DFT results

We ran DFT (PBEsol) on the SrZnNF (100) surface in P4/nmm (7.3 Å slab) and found that its surface energy is 0.64 J/m2.

When the (100) surface plane of dinickel boride (Ni₂B) in I4/mcm (5.0 Å slab) is calculated with DFT (PBEsol), the work function is 4.24 eV.